When SnWO4 (stannous tungstate) (space group C2/c) is calculated with HSE06, the formation energy is -1.8 eV/atom. As measured, SnWO4 (phase not stated) has a formation enthalpy of -1163 kJ/mol (298 K).
When the (101) surface of Tm2Ni3Si5 (space group Ibam) is calculated with RPBE, the adsorption energy of O by RPBE is -0.97 eV, the adsorption energy of N by RPBE is -0.54 eV and the adsorption energy of N less that of O by RPBE is 0.42 eV.
We ran HSE06 on ordered BiHf12.5Zr6.5Ge6O52 (space group I-4) and found that its theoretical band gap is 2.2 eV.
When V2W7N10 (space group Pmm2) is calculated with r2SCAN, the bulk modulus is 327 GPa.
We ran r2SCAN on Cr2SiB2 (space group P-4m2) and found that its largest atomic moment is 0.81 μB, its magnetisation is 0.00 T, its size of the spin polarisation at Fermi level is 0.00 % and its lead of parallel spins over the best other order is -13.8 meV per magnetic atom.
We ran r2SCAN on Mn3V3O8 (space group P1) and found that its bulk modulus is 170 GPa.
When 3C-silicon carbide is calculated with a learned potential, on slabs that it relaxed and DFT didn't, the mean surface energy of the equilibrium shape, from slabs that a learned potential relaxed and DFT didn't is 3.59 J/m², the share of the equilibrium shape on its main form of face, from slabs that a learned potential relaxed and DFT didn't is 75 %, the flatness of the equilibrium shape, from slabs that a learned potential relaxed and DFT didn't is 1, the elongation of the equilibrium shape, from slabs that a learned potential relaxed and DFT didn't is 1 and the sphericity of the equilibrium shape, from slabs that a learned potential relaxed and DFT didn't is 0.95.
When Ag2HgSiTe2Se2 (space group C2) is calculated with HSE06 with spin-orbit coupling where it matters, at 300 K, the density-of-states mass of the holes in HSE06 is 0.49 mₑ.
When BaZr6Nb2Sb4S24 (space group P-31m) is calculated with r2SCAN, the density is 3.23 g/cm³ and the cohesive energy is 4.77 eV/atom.
We ran r2SCAN on the (210) surface of Sr3NTe (space group Pm-3m) and found that its surface energy is 0.2 J/m2.
When the (001) surface of HfIn (space group Cmcm) is calculated with r2SCAN, the surface energy is 1.3 J/m2.
We ran r2SCAN on L10 iron palladium (space group P4/mmm) and found that its theoretical band gap is 0.0 eV.